TM run on Sc6Zr2O [C2/m] finished: calculated band-gap energy = 0.00 eV
HISS run on Mg5ZnGa6 [Immm], (001) surface, 19.0 Å film finished: calculated band-gap energy = 0.00 eV
vdW-DF-C09 run on HfPdCu [P4/mmm], (110) face, 4.7 Å thick layer finished: calculated band-gap energy = 0.00 eV
HISS run on Pb3STe2 [C2/m] finished: calculated band-gap energy = 1.08 eV
DFT (PBEsol) run on Fe5Pt2Pd2Ni [P4mm], (110) face, 7.5 Å thick layer finished: calculated band-gap energy = 0.00 eV
r2SCAN+D3(BJ) run on ZrS2IBr [P-1], 2D sheet, 2 layers thick finished: calculated band-gap energy = 1.70 eV
HISS run on MnNi2Zn [Fm-3m], (110) surface, 8.0 Å film finished: calculated band-gap energy = 0.00 eV
r2SCAN+D3(BJ) run on MoWVSe6 [Cm] finished: calculated band-gap energy = 0.00 eV
DFT (PBEsol) run on NpOs2Si2 [I4/mmm], (100) surface, 6.2 Å film finished: calculated band-gap energy = 0.00 eV
hybrid DFT (HSE06) run on Hf2ZrCoCu2Al3 [Amm2], (010) surface, 5.6 Å film finished: calculated band-gap energy = 0.00 eV
hybrid DFT (HSE06) run on BaCuBi [I41md], (110) surface, 10.0 Å film finished: calculated band-gap energy = 0.75 eV
HSE06+D3(BJ) run on VPdTe4 [Cm], sheet, 1 layer finished: calculated band-gap energy = 0.00 eV
hybrid DFT (HSE06) run on CoNiCu2 [P-6m2], (11-20) face, 3.7 Å thick layer finished: calculated band-gap energy = 0.00 eV
r2SCAN+SOC run on BaPdGe [P213] finished: calculated band-gap energy = 0.00 eV
HISS run on VPt5Ni6 [Immm] finished: calculated band-gap energy = 0.00 eV
hybrid DFT (HSE06) run on Pd2AgSn [Fm-3m], (110) face, 4.5 Å thick layer finished: calculated band-gap energy = 0.00 eV
r2SCAN+SOC run on Ti2Ir3Sn2 [R3m] finished: calculated band-gap energy = 0.00 eV
optB88-vdW run on Mg5In2Ga [I4/mmm] finished: calculated band-gap energy = 0.00 eV
DFT (r2SCAN) run on PtB [I4/mmm], (100) surface, 3.8 Å film finished: calculated band-gap energy = 0.00 eV
DFT-LDA run on Pt2Pd2Sn [C2/m], (110) face, 10.2 Å thick layer finished: calculated band-gap energy = 0.00 eV
HISS+SOC run on W2Ga2Al7 [C2/m], (010) face, 4.1 Å thick layer finished: calculated band-gap energy = 0.00 eV
r2SCAN+rVV10 run on ScIrCoSn [F-43m], (110) face, 8.9 Å thick layer finished: calculated band-gap energy = 0.00 eV
DFT (PBEsol) run on MgRuGa [I4mm], (110) face, 11.2 Å thick layer finished: calculated band-gap energy = 0.00 eV
hybrid DFT (HSE06) run on Ag6Al [R-3], (0001) face, 9.3 Å thick layer finished: calculated band-gap energy = 0.00 eV